orthorhombic Ag₂SiS₃ (Imm2) by PET-MAD-S 1.6 (machine-learned potential) => volume per atom 21.1 Å3/atom
rhombohedral ordered Cs₀.₅K₀.₅InCl₃ (R3) by WC => electron effective mass 0.46 m_e
rhombohedral Zn₃CdSiO₆ (R3m) by SevenNet-0+D3(BJ) (machine-learned potential) => E_form -1.47 eV/atom
rhombohedral ordered Cd₀.₈Zn₀.₂S₀.₂Se₀.₈ (R3m) by GGA-PBEsol => E_form -0.59 eV/atom